Calculated properties

Task: estimate the DFT (r2SCAN) result for Bi1 Gd4 O4 Sb1 (space group P4/mmm) (1 + 1 superlattice).
Answer: incompressibility 74 GPa

Q: What does hybrid DFT (HSE06) give for Mg2 S1 Se3 Zn2 (space group Fmm2) (1 + 1 superlattice)?
A: The computed bandgap energy is 3.04 eV.

Task: estimate the DFT (r2SCAN) result for B2 Co1 Cr2 (space group Immm).
Answer: computed bandgap energy 0.00 eV

Task: estimate the vdW-DF2 result for a sheet of SnGeTe2 (two layers, turned 180°, Sn over Ge) (remark: doubtful).
Answer: workfunction 4.82 eV